Calculated properties

* amorphous-phase InGaZnO4, Zn atom (bonded to 4 O; 3.82 Å from the defect) at interstitial H (charge -1; as a hydroxyl; nearest metals Zn at 2.6 Å, Zn at 2.7 Å, In at 2.7 Å, In at 2.9 Å and Zn at 3.4 Å): LAK on r2SCAN geometries (remark: such values missed their lab check; a learned potential made the glass; it may ionize in a larger cell; metals trap two of the electrons, and in HSE06 such forms are almost never as stable as charge +1) ⁶⁷Zn NMR quadrupolar coupling parameter C_Q 19.3 MHz